- Pt3Pb2Se2 (space group Pmmn): r2SCAN+rVV10 V/N 22.3 A^3/atom
- orthorhombic Na₂Si₂Se₅ (space group Cmcm): r2SCAN+rVV10 calculated Kane energy at the minimum direct band gap 0.02 eV